free-standing (-111) slab of monoclinic (P21/c) HfO2 with 6 cation layers, 2 Hf replaced by Sc in the middle of the film, with 1 O vacancy, per 44 Å² cell, no adsorbates
functional: LDA on r2SCAN+rVV10 geometries
remark: not checked against measurements
solution energy (taking up bixbyite Sc2O3 and giving off monoclinic HfO2): 0.807 eV per Sc
absolute value of the change in the vacuum potential jump on dopant incorporation: 0.12 eV